We ran r2SCAN on Pd₄Cu₃Al₂ [P3̄m1] and found that its mean atomic volume is 13 A^3/atom.